With r2SCAN, we obtain for GeIrO<sub>4</sub> (Cmmm) an energy of formation of -1.28 eV/atom. With r2SCAN, we obtain for Sc<sub>3</sub>CoO (Cmcm) (non-spin-polarized) an energy of formation of -1.38 eV/atom. Calculations on Fe5Al3B2 (P4/mbm) with r2SCAN yield an energy of formation of -0.16 eV/atom. Calculations on TbAgGa<sub>2</sub> (Cmcm) with r2SCAN yield an energy of formation of -0.53 eV/atom. With r2SCANh, we obtain for Cs2CuMnCl6 (C2/m) an energy of formation of -1.74 eV/atom. With r2SCAN, we obtain for Fe<sub>7</sub>Ni<sub>5</sub> (C2/m) an energy of formation of -0.06 eV/atom. Calculations on Mn<sub>5</sub>Ga<sub>3</sub> (Cmmm) with r2SCAN yield an energy of formation of -0.18 eV/atom. With r2SCAN, we obtain for perovskite SrBiO<sub>3</sub> an energy of formation of -2.00 eV/atom. Calculations on tetragonal Mg<sub>2</sub>CoH<sub>5</sub> with r2SCAN yield an energy of formation of -0.30 eV/atom. In the lab, it shows a formation enthalpy of -0.279 eV/atom. Calculations on FeCo<sub>3</sub> (P-6m2) with revTPSS yield an energy of formation of 0.06 eV/atom. Calculations on Ti<sub>2</sub>MnB<sub>2</sub> (P4/mbm) with r2SCAN yield an energy of formation of -0.75 eV/atom. With r2SCAN, we obtain for Heusler Pd<sub>2</sub>MnGe an energy of formation of -0.42 eV/atom. Calculations on HfZr3C2 (P-3m1) with r2SCAN yield an energy of formation of -0.70 eV/atom. Calculations on GaAlP<sub>2</sub> (P-4m2) with r2SCAN yield an energy of formation of -0.63 eV/atom. Calculations on Ni<sub>5</sub>GaAs (P4/mmm) with r2SCAN yield an energy of formation of -0.28 eV/atom. With PBEsol, we obtain for Co3Si (P63/mmc) an energy of formation of -0.35 eV/atom. Calculations on Cu2InAlSe3S (P1) with r2SCAN yield an energy of formation of -0.69 eV/atom. With r2SCAN, we obtain for half-Heusler ScNiSb (F-43m) an energy of formation of -0.99 eV/atom. Calculations on Fe<sub>4</sub>Al<sub>3</sub>Si (P4/mmm) with PBEsol yield an energy of formation of -0.43 eV/atom. With r2SCAN, we obtain for TiWB2 (Amm2) an energy of formation of -0.83 eV/atom. With r2SCAN, we obtain for fcc Hg (Fm-3m) an energy of formation of 0.02 eV/atom. Calculations on AgInTeSe (I2<sub>1</sub>2<sub>1</sub>2<sub>1</sub>) with r2SCAN+rVV10 yield an energy of formation of -0.40 eV/atom. With r2SCAN, we obtain for V<sub>5</sub>B<sub>6</sub> (Cmmm) an energy of formation of -0.89 eV/atom. With r2SCAN, we obtain for WSi (P2<sub>1</sub>3) an energy of formation of -0.16 eV/atom. Calculations on Tl<sub>2</sub>S<sub>3</sub> (Cc) with r2SCAN+rVV10 yield an energy of formation of -0.26 eV/atom. With r2SCAN+U, we obtain for monoclinic CuO an energy of formation of -0.80 eV/atom. Experiment gives it a formation enthalpy of -157.3 kJ/mol (tenorite, 298 K). Calculations on V<sub>5</sub>Al<sub>2</sub>C<sub>3</sub> (R-3m) with r2SCAN yield an energy of formation of -0.60 eV/atom. With r2SCAN+U, we obtain for Ca<sub>3</sub>V<sub>2</sub>O<sub>7</sub> (P2<sub>1</sub>) an energy of formation of -3.00 eV/atom. Calculations on Hf<sub>3</sub>Se (Cmcm) with r2SCAN yield an energy of formation of -0.64 eV/atom. With r2SCAN, we obtain for (S<sub>8</sub>)<sub>3</sub>(AsI<sub>3</sub>) (R3m) an energy of formation of -0.03 eV/atom. Calculations on B20 TcSi with r2SCAN yield an energy of formation of -0.52 eV/atom. Calculations on Sr<sub>4</sub>Nb<sub>4</sub>O<sub>11</sub> (P4/mmm) with r2SCAN yield an energy of formation of -2.92 eV/atom.